Computed values

- Cd2MnTe3 (P3m1): HSE06 hybrid DFT calculated VBM–CBM gap 1.9 eV
- LuYO2(O2) (Cm): an optimally tuned hybrid with spin-orbit coupling calculated VBM–CBM gap 7.1 eV
- MgV8O20 (P-1): HSE06 hybrid DFT calculated VBM–CBM gap 1.6 eV
- Fe3(P2O7)2 (P21/c): r2SCAN+U calculated VBM–CBM gap 1.0 eV
- Ti6CSe2 (P-62m): r2SCAN meta-GGA calculated VBM–CBM gap 0.0 eV
- ThB2O5 (C2/c): HSE06 hybrid DFT calculated VBM–CBM gap 6.9 eV
- InMoO3 (P-1): r2SCAN+U calculated VBM–CBM gap 1.5 eV
- Cu2InAlSe2S2 (C2): HSE06 hybrid DFT calculated VBM–CBM gap 1.8 eV
- MnPd7 (Fm-3m): r2SCAN meta-GGA calculated VBM–CBM gap 0.0 eV
- Ca2Sb2Te5 (P-3m1): HSE06 hybrid DFT calculated VBM–CBM gap 0.9 eV
- Mg3ZnO4 (Pm-3m): DD-r2SCANH with spin-orbit coupling calculated VBM–CBM gap 5.9 eV
- BaGaGe2As3 (Pnma): HSE06 hybrid DFT calculated VBM–CBM gap 0.9 eV